First-principles data

Compound	Symmetry	Method	Result
trigonal Al2GaZn2	P-3m1	DFT-r2SCAN	density of states within about 0.2 eV of the Fermi energy 0.357 states/eV per atom; direction-averaged Drude plasma frequency 9.406 eV; intraband plasma frequency ωp (E ∥ ab) 8.613 eV; Drude ħω_p (c-axis component) 10.82 eV; orientation-averaged ρλ product 7.533 10⁻¹⁶ Ω m²; basal-plane resistivity scaling figure of merit (ρ0λ) 8.629 10⁻¹⁶ Ω m²
ScYPt2	P4/mmm	OFR2	density of states within about 0.2 eV of the Fermi energy 0.575 states/eV per atom; mean Fermi speed 6.614 10⁵ m/s